Calculated properties

Formula & Symmetry & System & Functional & Remark & Result \\
\hline
CoCp2 adsorbed on amorphous HfO2 with 6.7 F per nm² & - & molecular adsorbate, areal density 0.84 nm⁻² & r2SCAN+rVV10 & one small patch, and a learned potential made the glass; the surface is metastable, as it has a lower form & adsorption-induced deformation energy of the surface 0.19 eV; adsorbate deformation energy 0.08 eV; interaction energy between the deformed adsorbate and the deformed surface -1.47 eV; non-local dispersion part of the adsorption energy -0.57 eV \\
cubic BN (F-43m) with Mg on 6.25% of the B sites (5.3×10²¹ cm⁻³) & - & periodic array of neutral dopants, at the undoped r2SCAN lattice, no spin-orbit coupling & r²SCAN & the same calculation in HSE06 missed its lab check & theoretical host band gap change from the same number of free holes alone (jellium countercharge, no dopant atoms) 0.106 eV; Drude effective mass of the pure host with as many valence-band holes on a homogeneous negative background 0.765 m_0; bare plasma frequency ω$_{p}$ of the pristine host at equal hole density in a uniform neutralising background 3.10 eV \\
rutile (titanium dioxide) & - & substitutional Ir impurity at the Ti site (Ir$_{\mathrm{Ti}}$), charge +2, spin 3/2, about D2h symmetry, nucleus: Ti with 6 O at 1.93 to 2.06 Å, 3.63 Å from the atom with the most spin, mean of 4 alike & DD-PBE0 on HSE06 geometries & hardly checked against measurements for such a metal & isotropic HFCC of titanium-47 -0.70 MHz; dipolar hyperfine constant T for ⁴⁷Ti (A∥ = a$_{iso}$ + 2T) -0.16 MHz \\
O vacancy in the near-interface region of SiO$_{2}$ on strained Si$_{0.5}$Ge$_{0.5}$(001) (matched to Si) & - & 5.7 Å into the amorphous SiO2 from interface 1, total charge 0, reaction: Si-Si + H2 → Si-H + H-Si & r2SCAN+rVV10 + transition-state theory with a kT/h prefactor & one path at one site in one model; not checked against measurements & log10 of the reverse-reaction rate per second with zero-point vibrational energy correction, 125 °C -28.3; log10 of the reverse-reaction rate per second with zero-point vibrational energy correction, 400 °C -11.2 \\
Si (silicon) & - & S–Ga complex (S$_{\mathrm{Si}}$–Ga$_{\mathrm{Si}}$), charge 0, spin 1/2, about C3v symmetry, nucleus: Si with 4 Si at 2.36 Å, 4.5 Å from the atom with the most spin, mean of 3 alike & r2SCAN on HSE06 geometries & probably depends on the cell's size; the isotropic part lacks core polarization & Si-29 contact hyperfine constant -8.65 MHz; anisotropic HF interaction constant b for ²⁹Si (defined by A∥ = a + 2b) 0.08 MHz \\
cubic yttrium oxide & - & O–Si complex (O$_{\mathrm{i}}$–Si$_{\mathrm{Y}}$), charge +1, C1 symmetry, local vibrational mode: the 5th highest of 5 & r²SCAN & may lie within the host's longitudinal optical band & fraction of the mode's kinetic energy localized on the defect's O atom 0.15; fraction of the mode's kinetic energy localized on the defect's Si atom 0.14; modal KE fraction (nearby O, higher value of 2) 0.14; fractional contribution of a nearby oxygen atom to the kinetic energy of the mode (lesser of 2 such contributions) 0.08; fractional contribution to the kinetic energy of the mode from one oxygen atom located 1.47 Å from the defect oxygen 0.07; fractional contribution to the kinetic energy of the mode from one oxygen atom located 1.65 Å from the defect silicon 0.06 \\
amorphous phase of LaAlO$_{3}$ & - & reaction Al-O + CH3OH → Al-OCH3 + H-O of one molecule with one Al-O bond, at one 1.78 Å bond picked for a low transition state and for a low product, with the attacked Al bonded to 4 O, and the leaving O to 3 Al and 1 La at angles of 91°, 92° and 175° to the bond & r2SCAN on r2SCAN+rVV10 geometries & the same calculation in r2SCAN+rVV10 missed its lab check on reaction energies; a learned potential made the glass; other bonds change too; the search is unsure in glasses with a metal; the attacked bond doesn't fully break & energy change on reaction, starting from the free gas and the gas-free glass (negative when favoured) -0.12 eV \\
adlayer of HfCp on Si-terminated HfSi(210) (axes b < c < a) & - & in-plane cell area 2.14 nm² & rev-vdW-DF2 & not checked against measurements; at best metastable in rev-vdW-DF2; a forced packing, past saturation & average formation energy per adsorbed species at 5.6 per square nanometre, referred to solid hafnium and the gases CH$_{4}$ and H$_{2}$ 5.36 eV \\
the reactant complex of the gas-phase silylation ReCl5 + SiHCl3 → Re(SiCl3)Cl4 + HCl & - & triplet & PBE0-D3(BJ)//ωB97X-D3(BJ) & not checked against measurements; strong spin-orbit coupling is left out & ΔH(298 K) relative to separated reactants -12.8 kJ mol⁻¹ \\
*MoF$_{6}$ → *MoF$_{5}$ + *F on Mo(321) predosed with silicon to 5.4 atoms nm⁻² & - & in-plane cell area 1.11 nm² & harmonic transition-state theory on rev-vdW-DF2 & this method missed its lab check on clean surfaces' barriers; may be too fast, as any rise to the separated fragments isn't counted; further bonds break past the saddle & log10 k$_{fwd}$ (s⁻¹) at 200 °C 8.9; log10 k$_{fwd}$ (s⁻¹) at 300 °C 9.6; log10 k$_{fwd}$ (s⁻¹) at 400 °C 10.0; log10 of the reactive sticking probability at 300 °C 0.0 \\
wurtzite AlN & P63mc & Ti on Al's site next to Zr on Al's site, charge -2 & r²SCAN & such values missed their lab check, which had only other elements & initial-state Al 2p BE shift vs. the perfect crystal (avg. of 2 atoms, 2.7 Å from defect center) -1.27 eV; initial-state Al 2p BE shift vs. the perfect crystal (avg. of 2 atoms, 2.9 Å from defect center) -1.25 eV; initial-state Al 2p BE shift vs. pristine bulk (one atom, 3.3 Å from defect center) -0.94 eV; initial-state Al 2p BE shift vs. pristine bulk (one atom, 3.6 Å from defect center) -0.73 eV; initial-state Al 2p BE shift vs. the perfect crystal (avg. of 2 atoms, 4.2 Å from defect center) -0.72 eV \\
non-crystalline HfO$_{2}$ layer over a non-crystalline Al$_{2}$O$_{3}$ underlayer & - & O atom (bonded to 1 Al at 1.74 Å and 2 Hf at 2.09 to 2.32 Å; 2.6 Å from the defect's centre; 1.0 Å into the amorphous HfO2 from the interface) at an O vacancy with added H (charge -1; 0.3 Å into the amorphous HfO2 from the interface) in a stack & r2SCAN ΔSCF on HSE06 geometries & atoms' shifts narrowly missed their lab check; one small model of the interface; includes a wider rearrangement of the stack & ΔE$_{B}$(O 1s) relative to the same atom in the defect-free system -0.17 eV \\
Cl monomer on bare GaAs(110) & - & - & transition-state theory on PBEsol with r2SCAN+rVV10's prefactor & the same calculation in r2SCAN+rVV10 missed its lab check on barriers & hop frequency per pathway in the easiest direction at 25 °C 720 s⁻¹; hop frequency per pathway in the easiest direction at 100 °C 61000 s⁻¹; hop frequency per pathway in the easiest direction at 250 °C 9.8e+06 s⁻¹; hop frequency per pathway in the easiest direction at 400 °C 1.6e+08 s⁻¹ \\
the reaction HI* → H* + I* on Al/Ir-terminated IrAl(110) precovered with 4.9 I per nm² & - & 1.02 nm² cell & harmonic transition-state theory on RPBE//rev-vdW-DF2 & any barrier to entering the layer is left out & log10 of the reactive sticking coefficient at 300 °C, neglecting site blocking by the layer -5.9 \\
h-boron nitride & P6$_{3}$/mmc & C–Al complex (C$_{\mathrm{B}}$–Al$_{\mathrm{B}}$), at the measured lattice, charge 0, spin 1/2, about C1 symmetry, nucleus: B with 3 N at 1.43 to 1.44 Å, 2.47 Å from the atom with the most spin & PBEsol on HSE06 geometries & - & isotropic hyperfine parameter a for ¹¹B 1.86 MHz; ¹¹B anisotropic hyperfine constant b (A∥ = a + 2b) 2.14 MHz; C$_{Q}$(¹¹B) 3.21 MHz; spin-up minus spin-down electron count in the atom's Voronoi cell 0.035 electrons \\
[Co(C$_{6}$H$_{12}$NO$_{4}$)(H$_{2}$O)$_{2}$]⁺ dissolved in water & - & distorted octahedral, quartet, ligand bound by 2 alcohol OH, 1 amine N and 1 carboxyl O, protonated at coordinated alcohol O ×2; ligand, in any protonation state: bicinate & ωB97M-V/SMD//B3LYP-D4 with no outer waters & - & ligand carboxyl O–Co Wiberg bond order 0.22; lowest Wiberg bond order from Co to the ligand's alcohol OH 0.14; highest Wiberg bond order from Co to the ligand's alcohol OH 0.15; Co–N(amine) Wiberg bond index 0.18; lowest Co–O(H2O) WBI 0.13; maximum Co–OH₂ Wiberg bond index 0.16 \\
SiH$_{3}$N(CH$_{3}$)$_{2}$* dissociation into SiH$_{2}$N(CH$_{3}$)$_{2}$* and H* on the Si-terminated (112) surface of tetragonal MoSi$_{2}$ with 19.4 preadsorbed Mo atoms per nm² & - & in-plane cell area 1.24 nm² & rev-vdW-DF2 & this method missed its lab check on clean surfaces' barriers; the surface itself rearranges; the layer rearranges into a lower form than its reference; the barrier may be far too high, as the top wasn't joined to the reactant; no saddle, as the path falls straight to the products; further bonds break past the saddle & highest energy on the proposed pathway, relative to the vapor-phase reactant -3.31 eV \\
monoclinic zirconia & P2$_{1}$/c & substitutional vanadium impurity at the Zr site, charge state -1, total spin 1, approximate point group C1 & PBEsol on HSE06 geometries & - & total oxygen spin population 0.12 electrons; total vanadium spin population 1.82 electrons; total zirconium spin population 0.06 electrons \\
4H-silicon carbide & - & F–Mg complex (F$_{\mathrm{i}}$–Mg$_{\mathrm{Si}}$), at the k site of Si, total magnetic moment 1 μ_B for q = 0 and 0 μ_B for q = -1 & DD-r2SCAN & such values missed their lab check & reorganisation energy λ for q = 0, starting at the q = -1 equilibrium geometry 0.46 eV; reorganisation energy λ for q = -1, starting at the q = 0 equilibrium geometry 0.52 eV \\
cubic Ir (iridium) & Fm$\bar{3}$m & Mo solute atom at the (111) surface, Mo adatom in a terrace hcp hollow of the unreconstructed stepped (332) surface, 12.5 Å terraces separated by close-packed B steps with triangular microfacets, one adatom per 8.1 Å of step & GGA-PBEsol & converged only to about 0.04 eV & ΔΦ relative to the clean surface -0.87 eV \\
beta-gallium oxide & C2/m & substitutional Nb impurity at the Ga site (Nb$_{\mathrm{Ga}}$), charge +1, spin 1/2, on the Ga site with 6 O at a mean 2.00 Å, about Cs symmetry, nucleus: Nb with 6 O at 1.97 to 2.14 Å, part of the defect and with the most spin & DD-PBE0 on HSE06 geometries & transition-metal guests' couplings missed their lab check; the orbital term is left out, and may be large & dipolar ⁹³Nb hyperfine coupling T (A∥ = A$_{iso}$ + 2T) -106 MHz \\
gas-phase ligand exchange between ScBr$_{3}$ and SiCl$_{4}$ to form ScBr$_{2}$Cl and SiBrCl$_{3}$ & - & - & r2SCAN-D4//ωB97X-D3(BJ) & not checked against measurements & heat of reaction ΔH at 298 K 8.3 kJ mol⁻¹ \\
orthorhombic MoN (molybdenum mononitride) & Pnma & Fe diffusing by the vacancy mechanism, substituting for Mo, with an Mo vacancy partner, cell setting b < c < a & r²SCAN & not checked against measurements; the perfect host can distort, which makes this less sure; activation energies built on it missed their lab check & migration energy along [010] 2.34 eV; upper bound on the migration barrier within the (100) plane 2.68 eV; E$_{m}$ (3D), upper bound 3.04 eV; highest transition-state energy among the impurity hops, referenced to the ground-state impurity–vacancy complex 1.28 eV \\
Ge(110) with a single hydrogen atom chemisorbed on each first-layer germanium atom & - & etch step (*Ge)(*GeH)2Ge• + Cl2(g) → (*Ge)(*GeH)2GeCl + Cl(g) (the dangling bond taking Cl from Cl2), simulation cell of 1.36 nm² & RPBE//r2SCAN+rVV10 & not checked against measurements; other bonds change too & E$_{des}$ of the gaseous product 1.39 eV \\
bare NiSi(010), in the setting Pnma, whose b is the shortest axis & - & N atom (in C8H24N4Ta; bonded to 2 C and Ta, and to Ni of the surface) of reacted Ta(NMe2)5 (split into C8H24N4Ta (on Ni and Si) and C2H6N (on Ni and Si)), coverage 0.44 per nm² & RPBE ΔSCF on r2SCAN+rVV10 geometries & its lab check passed, but had no case like this; the thin slab distorts; the surface is metastable, as it has a lower form; other products may be lower & N 1s core-level binding energy (CLBE, Fermi-level reference, aligned to one measured peak) 399.26 eV \\
As vacancy near the pseudomorphic Al$_{0.25}$Ga$_{0.75}$As/GaAs(001) interface & - & 6.4 Å from the interface 1 plane, in GaAs, coordinated to 4 Ga & HSE & one site in one model; a metastable level; this method missed its lab check & +3/+2 CTL relative to the GaAs VBM 0.09 eV; (+3/+2) charge transition level below the CBM of GaAs 1.16 eV; +3/+2 CTL relative to the Al$_{0.25}$Ga$_{0.75}$As VBM 0.23 eV; (+3/+2) charge transition level below the CBM of Al$_{0.25}$Ga$_{0.75}$As 1.34 eV; +1/0 CTL relative to the GaAs VBM 0.75 eV; (+1/0) charge transition level below the CBM of GaAs 0.50 eV \\
amorphous phase of InGaZnO$_{4}$ & - & reaction Ga-O + NH3 → Ga-NH2 + H-O of one molecule with one Ga-O bond, single site picked for low TS energy, d(Ga–O) = 2 Å, attacked Ga coordination 5 O, leaving O coordination 2 Ga + 2 In, angles to the bond at that O = 93°, 100°, 121° & r2SCAN+rVV10 & barely checked against measurements; a learned potential made the glass; other bonds change too; probably about 0.2 eV too low, to judge by coupled cluster on molecules; the search is unsure in glasses with a metal; the attacked bond doesn't fully break & E$_{TS}$ (vs. free gas + empty glass) 0.26 eV \\
short-circuited NbN(111)/Al$_{0.86}$Sc$_{0.14}$N(0001)/NbN(111) capacitor with a wurtzite film and Nb-terminated electrodes & - & film thickness 8 cation planes, less abundant cation ordered in zigzag chains, rock-salt-structured NbN strained in-plane to match the film, atomically sharp interfaces, single-domain state & TASK on r2SCAN+rVV10 geometries & the same calculation in HSE06 missed its lab check & electron injection barrier at the electrode from which the polarization points away 1.32 eV; Schottky barrier for electrons Φ$_{Bn}$ (P toward the contact) 2.47 eV; Schottky barrier for holes Φ$_{Bp}$ (P away from the contact) 3.29 eV; hole barrier Φ$_{h}$ at the interface with positive bound polarization charge 2.14 eV \\
pristine cobalt (0001) substrate & - & N atom (in C6H14N; bonded to 2 C, and to 2 Co of the surface) of the adsorbed product of the step SiH3(NiPr2) → SiH3* + NiPr2*, 1.19 nm⁻² coverage & PBEsol ΔSCF on r2SCAN+rVV10 geometries & not checked against measurements; the product may have lower forms & ΔBE(N 1s) vs. N bonded to 2 C and Si in SiH$_{3}$(NiPr$_{2}$)(g) (adsorbate-free surface work function added) -0.85 eV \\
Au & Fm-3m & Be on Au's site & GGA-PBEsol & this method missed its lab check & hydrostatic strain-induced shift in formation energy at ΔV/V = -1.5% -90 meV; hydrostatic strain-induced shift in formation energy at ΔV/V = +1.5% 76 meV; formation energy shift under +2% in-plane biaxial strain on (111), energetically preferred orientation 12 meV; change in defect formation energy at -1% strain under uniaxial stress along [100], most favorable orientation -13 meV; change in defect formation energy at +1% strain under uniaxial stress along [100], most favorable orientation -11 meV \\
reactant complex of the gas-phase abstraction Ru(chd)(CO)3 + Br → Ru(cyclo[CH2CHCHCHCHCH])(CO)3 + HBr & - & doublet; chd: 1,3-cyclohexadiene & PW6B95-D3(BJ)//ωB97X-D3(BJ) (ωB97X-V for some structures) & not checked against measurements & ΔH(298 K) relative to separated reactants -94.8 kJ mol⁻¹ \\
MgO (magnesium oxide) & - & H–Ti complex (H$_{\mathrm{i}}$–Ti$_{\mathrm{Mg}}$), charge-state-specific ground-state geometry & DD-r2SCAN & not checked against measurements & (+1/0) CTL above the VBM 4.94 eV; pressure coefficient of the (+1/0) transition level relative to the valence band maximum 17 meV/GPa; linear pressure coefficient of E$_{CBM}$ − ε(+1/0) 48 meV/GPa \\